Calculated properties

Task: estimate the ωB97M-V//ωB97X-D3(BJ) result for gaseous AsI (name: arsenic monoiodide).
Answer: As 4p share of the extra electron's orbital in the relaxed anion 91 %, I 5p share of the extra electron's orbital in the relaxed anion 7 % and root-mean-square radius of the extra electron's orbital in the relaxed anion 1.9 Å